DFT results

| formula | space group | case | theory | result |
|---|---|---|---|---|
| F4 Ga1 H1 | P-1 | - | r2SCAN+rVV10 | formation enthalpy -2.52 eV atom⁻¹ |
| Al1 B2 O6 V1 | R-3 | double counting: following, bands: r2scan, kelvin: 600 | r2SCAN+DMFT at 600 K, paramagnetic | E_g (DMFT, paramagnetic) 1.7 eV; largest long-time local moment (z component, paramagnetic DMFT) 1.99 μ_B; largest instantaneous local magnetic moment along one axis from DMFT 2.15 μ_B |